SrCa2InO (P4/mmm); r2SCAN+rVV10; mean Bader charge on strontium atoms 1.28 e; mean Bader charge on calcium atoms 1.34 e; mean Bader charge on indium atoms -2.38 e; mean Bader charge on oxygen atoms -1.58 e
Mg$_{3}$NiAu$_{4}$ (P4/mmm); DFT-r2SCAN; mean Bader charge on magnesium atoms 1.62 e; mean Bader charge on nickel atoms 0.24 e; mean Bader charge on gold atoms -1.28 e
Au$_{2}$Al (Pnma); DFT-r2SCAN; mean Bader charge on gold atoms -0.99 e; mean Bader charge on aluminum atoms 1.97 e
VRh2 (Pnma); DFT-r2SCAN; mean Bader charge on vanadium atoms 1.28 e; mean Bader charge on rhodium atoms -0.64 e
Y$_{5}$In$_{2}$Ga (Pbam); DFT-r2SCAN; mean Bader charge on yttrium atoms 1.35 e; mean Bader charge on indium atoms -2.17 e; mean Bader charge on gallium atoms -2.40 e
La$_{3}$Sc$_{7}$Ir$_{4}$ (C2/m); DFT-r2SCAN; mean Bader charge on lanthanum atoms 1.16 e; mean Bader charge on scandium atoms 1.13 e; mean Bader charge on iridium atoms -2.84 e
NiSc3I3 (P21/m); r2SCAN+rVV10; mean Bader charge on nickel atoms -2.28 e; mean Bader charge on scandium atoms 1.51 e; mean Bader charge on iodine atoms -0.75 e
BaAgZn2 (Cmcm); DFT-r2SCAN; mean Bader charge on barium atoms 1.19 e; mean Bader charge on silver atoms -0.69 e; mean Bader charge on zinc atoms -0.25 e